DFT results

| compound | space group | system | method | result |
|---|---|---|---|---|
| WAlS4 | No. 65 | +3.6% shear strain between [100] and [001] | HSE06 | lowest optical phonon at the zone centre (negative if imaginary) -221.9 cm⁻¹ |
| chalcopyrite zinc germanium dinitride | - | - | r²SCAN | lowest optical phonon at the zone centre (negative if imaginary) 170.9 cm⁻¹ |
| Au3VSe4 | P-43m | +1.5% biaxial strain in the (110) plane, other dimensions held | r²SCAN | lowest optical phonon at the zone centre (negative if imaginary) 25.90 cm⁻¹ |
| CdHfN2 | No. 166 | - | PBEsol | lowest optical phonon at the zone centre (negative if imaginary) 62.73 cm⁻¹; mean electronic relative permittivity 9.618; long-wavelength refractive index (mean over directions) 3.101 |
| BaW2S6 | No. 12 | - | HSE06 | lowest optical phonon at the zone centre (negative if imaginary) 25.65 cm⁻¹ |
| Nb2S | No. 129 | +2% uniaxial strain along [110] | HSE06+D3(BJ) | lowest optical phonon at the zone centre (negative if imaginary) -54.27 cm⁻¹ |
| TaRuGe | No. 187 | - | HSE12s | lowest optical phonon at the zone centre (negative if imaginary) 121.9 cm⁻¹ |
| Ba2LaTaO6 | No. 12 | at 2.5 GPa | r²SCAN | lowest optical phonon at the zone centre (negative if imaginary) 67.12 cm⁻¹ |
| CaMgBiBr | R-3m | on the lattice of CaMgBiI | rVV10 | lowest optical phonon at the zone centre (negative if imaginary) 31.12 cm⁻¹ |
| NaLi2BiCl6 | No. 146 | - | PET-OMat-S (machine-learned potential) | lowest optical phonon at the zone centre (negative if imaginary) 64.23 cm⁻¹ |
| Al2BNP2 | No. 8 | - | HSE06 | lowest optical phonon at the zone centre (negative if imaginary) 187.8 cm⁻¹ |
| lithium silicofluoride (Li2SiF6) | No. 162 | - | SevenNet-0 (machine-learned potential) | lowest optical phonon at the zone centre (negative if imaginary) 152.6 cm⁻¹ |
| Y4AsP2Te | No. 65 | - | PBEsol | lowest optical phonon at the zone centre (negative if imaginary) 90.07 cm⁻¹ |
| MgAs2 | No. 98 | +1.8% shear strain between [110] and [001] | r²SCAN | lowest optical phonon at the zone centre (negative if imaginary) 84.80 cm⁻¹; mean lattice thermal conductivity at 300 K 6.958 W/(m K); lattice thermal conductivity across the c axis at 300 K 5.964 W/(m K); lattice thermal conductivity along the c axis at 300 K 8.946 W/(m K); mean lattice thermal conductivity at 300 K with a single isotope of each element 7.021 W/(m K) |
| Ir7Ga | No. 225 | - | PBEsol | lowest optical phonon at the zone centre (negative if imaginary) 80.51 cm⁻¹; electron-phonon coupling constant λ 0.426; electrons' mean free path at 300 K 7.191 nm |
| WTiS2Se2 | No. 187 | - | r2SCAN+D3(BJ) | lowest optical phonon at the zone centre (negative if imaginary) 23.16 cm⁻¹ |